TaSi2 (tantalum disilicide) [#180], free-standing (0001) nanofilm (thickness 0.44 nm), 2 ML thick by RPBE on rescaled r²SCAN geometries (remark: this method missed its lab check on elements' work functions) => electron work function 4.29 eV
initially bare Mo(110), after adsorbing 7.2 Br per nm², 0.84 nm² cell by r²SCAN+rVV10 (remark: this method missed its lab check on level shifts) => E_vac − EF 4.35 eV, Φ(modified) − Φ(unmodified) -0.31 eV
CoSi2 [Fm-3m], free-standing 3.07 nm thick (111) film, 30 atomic layers, both faces Si-terminated and cut 0.77 Å above the next Co layer, with 8.2 H atoms/nm² adsorbed in an ordered layer on the top face by RPBE on rescaled r²SCAN geometries (remark: this method missed its lab check on elements' work functions) => electron work function W, mean of the top and bottom sides 4.58 eV
pristine Cu(111), inhibitor layer of (dimethylamino)dimethyl(octyl)silane (bound by SiMe2(nOct)(NMe2) → SiC12H28N* + ½ H2), grafting density 0.7 molecules/nm², 1.48 nm² simulation cell by r²SCAN+rVV10 => work function φ 3.86 eV
RuAl [Pm-3m], free-standing 0.63 nm thick (110) film, 3 atomic layers, with 7.9 O atoms/nm² adsorbed in an ordered layer on the top face by r2SCAN meta-GGA (remark: this method missed its lab check on elements' work functions; magnetic here, unlike the bulk, perhaps spuriously) => electron work function W, mean of the top and bottom sides 5.35 eV
OH adlayer on the Si-terminated NbSi2 (10-12) facet, slab area 1.53 × 10⁻¹⁴ cm² per cell by rev-vdW-DF2 (remark: the surface itself rearranges; at best metastable in rev-vdW-DF2; lies above a mixture of thinner and denser layers in rev-vdW-DF2; may be far too high, as forms that rebuild the surface were set aside) => work function at a coverage of 15.6 per nm² 3.54 eV, mean Bader charge per adsorbate at 15.6 per nm² -0.80 e
CuAl2 (copper dialuminide) [#140], freestanding [001]-oriented nanowire, 1.91 nm in diameter,, 96-atom Al64Cu32 repeat unit by r2SCAN meta-GGA (remark: this method missed its lab check on elements' work functions) => electron work function 4.39 eV
NbP (niobium phosphide) [#109], free-standing (100) nanofilm (thickness 1.17 nm), 7 ML thick by PBEsol on rescaled r²SCAN geometries (remark: this method missed its lab check on elements' work functions) => electron work function 4.63 eV
atomic I overlayer on the mixed Sc/Si termination of ScSi(010) (axis convention c < a < b), slab area 1.16 × 10⁻¹⁴ cm² per cell by rev-vdW-DF2 (remark: the program warned about an electronic state) => work function at a coverage of 0.9 per nm² 3.56 eV, mean Bader charge per adsorbate at 0.9 per nm² -0.71 e, work function at a coverage of 1.7 per nm² 4.10 eV, mean Bader charge per adsorbate at 1.7 per nm² -0.69 e, work function at a coverage of 2.6 per nm² 4.42 eV, mean Bader charge per adsorbate at 2.6 per nm² -0.65 e
SiH3(ads) on tetragonal WSi2(112), Si termination, slab area 1.24 × 10⁻¹⁴ cm² per cell by rev-vdW-DF2 => work function at a coverage of 7.2 per nm² 4.87 eV, mean Bader charge per adsorbate at 7.2 per nm² -0.01 e, work function at a coverage of 9.6 per nm² 4.74 eV, mean Bader charge per adsorbate at 9.6 per nm² -0.08 e
Co [Fm-3m], free-standing 1 nm thick (111) film, 5 atomic layers by DFT (PBEsol) (remark: this method missed its lab check on elements' work functions) => electron work function 5.17 eV
Pd2Si (palladium silicide) [#189], free-standing (0001) nanofilm (thickness 0.55 nm), 3 atomic planes, top and bottom Pd/Si-terminated and truncated 1.75 Å above the next Pd/Si plane by r2SCAN meta-GGA (remark: this method missed its lab check on elements' work functions) => electron work function 4.55 eV
ZrN (zirconium nitride) [#225], freestanding [111]-oriented nanowire, 0.62 nm in diameter,, 20-atom Zr10N10 repeat unit by RPBE on rescaled r²SCAN geometries (remark: this method missed its lab check on elements' work functions; counted from a Fermi level inside its gap) => electron work function 3.08 eV
Ru(0001) with an adlayer of P atoms, slab area 1.02 × 10⁻¹⁴ cm² per cell by rev-vdW-DF2 (remark: at best metastable in rev-vdW-DF2; a forced packing, past saturation) => work function at a coverage of 16.7 per nm² 4.86 eV, mean Bader charge per adsorbate at 16.7 per nm² 0.00 e, work function at a coverage of 17.7 per nm² 4.73 eV, mean Bader charge per adsorbate at 17.7 per nm² -0.02 e
CH3-covered Al/Co-terminated CoAl(110), slab area 0.91 × 10⁻¹⁴ cm² per cell by rev-vdW-DF2 (remark: a forced packing, past saturation; the program warned about an electronic state) => work function at a coverage of 12.1 per nm² 4.57 eV, mean Bader charge per adsorbate at 12.1 per nm² -0.61 e
W grown pseudomorphically on Pt(110), 2-layer film by r²SCAN+rVV10 (remark: the program warned about an electronic state; the slab's magnetism may be an artefact) => work function, φ 4.28 eV, shortest bond from the contact layer to a substrate Pt atom 2.70 angstrom, net Bader charge per atom of the first layer 0.64 e, absolute Hirshfeld spin moment per atom of the top layer 0.15 Bohr magnetons, top-layer d-band center, εd − EF 0.20 eV
initially unpassivated NiAl(110) with iodine adsorbed to an areal density of 4.3 atoms/nm², periodic surface cell, 0.92 nm² in area by RPBE//r²SCAN+rVV10 (remark: r2SCAN+rVV10 missed its lab check on level shifts) => E_vac − EF 3.91 eV, Φ(modified) − Φ(unmodified) -0.71 eV
Re grown pseudomorphically on Cu(100), 2-layer film by r²SCAN+rVV10 (remark: a stack has a lower form in a 2×2 cell) => work function, φ 5.26 eV, shortest bond from the contact layer to a substrate Cu atom 2.67 angstrom, net Bader charge per atom of the first layer 0.08 e, absolute Hirshfeld spin moment per atom of the top layer 0.00 Bohr magnetons, top-layer d-band center, εd − EF -1.36 eV
H-covered Ni(111) at a coverage of 14.4 H atoms/nm², starting from the clean surface, periodic surface cell, 0.62 nm² in area by rev-vdW-DF2//r²SCAN+rVV10 (remark: its electronic state is in doubt; r2SCAN+rVV10 missed its lab check on level shifts) => E_vac − EF 5.33 eV, Φ(modified) − Φ(unmodified) -0.02 eV
an adlayer of atomic I on Si/Ti-terminated Ti5Si3(0001), 1.44 nm² cell by rev-vdW-DF2 => work function at a coverage of 7.6 per nm² 4.71 eV, mean Bader charge per adsorbate at 7.6 per nm² -0.43 e, work function at a coverage of 9.0 per nm² 4.90 eV, mean Bader charge per adsorbate at 9.0 per nm² -0.39 e
Rh (rhodium) [#225], free-standing (111) nanofilm (thickness 1.32 nm), 6 ML thick by RPBE on rescaled r²SCAN geometries (remark: this method missed its lab check on elements' work functions) => electron work function 4.96 eV
W(110) surface with adsorbed single W atoms, slab area 1.14 × 10⁻¹⁴ cm² per cell by rev-vdW-DF2 (remark: lies above a mixture of thinner and denser layers in rev-vdW-DF2) => work function at a coverage of 3.5 per nm² 4.25 eV, mean Bader charge per adsorbate at 3.5 per nm² -0.09 e, work function at a coverage of 5.3 per nm² 4.28 eV, mean Bader charge per adsorbate at 5.3 per nm² -0.11 e, work function at a coverage of 7.0 per nm² 4.62 eV, mean Bader charge per adsorbate at 7.0 per nm² -0.11 e
adlayer of ZrCp on Si-terminated ZrSi2(021) (axes c < a < b), slab area 1.53 × 10⁻¹⁴ cm² per cell by rev-vdW-DF2 => work function at a coverage of 5.2 per nm² 3.70 eV, mean Bader charge per adsorbate at 5.2 per nm² 0.56 e
NH adlayer on the Al-terminated Al3Ti (110) facet, slab area 1.4 × 10⁻¹⁴ cm² per cell by rev-vdW-DF2 (remark: lies above a mixture of thinner and denser layers in rev-vdW-DF2) => work function at a coverage of 6.4 per nm² 3.08 eV, work function at a coverage of 8.6 per nm² 3.27 eV, work function at a coverage of 10.7 per nm² 3.36 eV
one Cr adatom on freestanding intact graphene with the in-plane lattice expanded by 6% biaxially, as adsorbed, periodic sheet model with 72 atoms by r²SCAN+rVV10 => electron work function at the surface on the atom's side 4.08 eV
AlPt [#198], freestanding [111]-oriented nanowire, 1.46 nm in diameter,, 98-atom Al49Pt49 repeat unit by PBEsol on rescaled r²SCAN geometries (remark: this method missed its lab check on elements' work functions) => electron work function 4.68 eV
AlF/Ir(211), slab area 1.09 × 10⁻¹⁴ cm² per cell by rev-vdW-DF2 (remark: lies above a mixture of thinner and denser layers in rev-vdW-DF2) => work function at a coverage of 3.7 per nm² 5.73 eV, mean Bader charge per adsorbate at 3.7 per nm² 1.26 e, work function at a coverage of 7.3 per nm² 6.00 eV, mean Bader charge per adsorbate at 7.3 per nm² 1.31 e, work function at a coverage of 9.1 per nm² 5.13 eV, mean Bader charge per adsorbate at 9.1 per nm² 1.26 e
TiSi2 [Fddd], free-standing 0.43 nm thick (001) film, with a the shortest axis and c the longest, 2 atomic layers by RPBE on rescaled r²SCAN geometries (remark: this method missed its lab check on elements' work functions) => electron work function 3.80 eV
Os grown pseudomorphically on Ir(111), 1-monolayer film by r²SCAN+rVV10 => work function, φ 5.63 eV, shortest bond from the contact layer to a substrate Ir atom 2.63 angstrom, net Bader charge per atom of the first layer 0.04 e, absolute Hirshfeld spin moment per atom of the top layer 0.00 Bohr magnetons, top-layer d-band center, εd − EF -1.74 eV
single Mn atom on freestanding graphene with a divacancy reconstructed into three pentagons and three heptagons, as adsorbed, periodic sheet model with 70 atoms by r²SCAN+rVV10 => electron work function at the surface on the atom's side 4.58 eV
Rh grown pseudomorphically on Pt(110), 3-layer film by r²SCAN+rVV10 (remark: the slab's magnetism may be an artefact) => work function, φ 4.62 eV, shortest bond from the contact layer to a substrate Pt atom 2.70 angstrom, net Bader charge per atom of the first layer 0.15 e, absolute Hirshfeld spin moment per atom of the top layer 1.12 Bohr magnetons, top-layer d-band center, εd − EF -1.84 eV
I-covered Al(110) at a coverage of 2.2 I atoms/nm², starting from the clean surface, periodic surface cell, 0.90 nm² in area by rev-vdW-DF2//r²SCAN+rVV10 (remark: r2SCAN+rVV10 missed its lab check on level shifts) => E_vac − EF 4.46 eV, Φ(modified) − Φ(unmodified) 0.20 eV